Calculated properties

According to transition-state theory on ωB97M-V//r²SCAN+rVV10, the reaction O-H* + AlMe2(OiPr) → O-AlMe2* + iPrOH (AlMe2(OiPr) = isopropoxodimethylaluminium) at a full inhibitor layer of bis(dimethylamino)dimethylsilane (bound by SiMe2(NMe2)2 + H* → SiC4H12N* + C2H7N; 2.1 per nm²) on amorphous SiO2 with 4.1 OH per nm² (1.45 nm² cell, gas at 10 Pa) (remark: not checked against measurements; from a constrained structure, not a true saddle; one patch of a glass that a learned potential made; the slab has a lower form; the top may be a constrained point on the way into the layer; with estimated vibrations) has a log10 of the site-normalized net reaction rate in s⁻¹ at 150 °C, with competing channels neglected of 4.2, a log10 of the site-normalized net reaction rate in s⁻¹ at 250 °C, with competing channels neglected of 3.3 and a log10 of the site-normalized net reaction rate in s⁻¹ at 350 °C, with competing channels neglected of 2.2.